Computed values

HSE06 gives KNa2HfCl8 [P2/m] a largest absolute integrated magnetization in any Cl atomic sphere of 0.33 Bohr magnetons.

HSE06 gives monoclinic Ca₃CeMn₄O₁₂ [Pm] a largest absolute integrated magnetization in any Mn atomic sphere of 3.12 Bohr magnetons.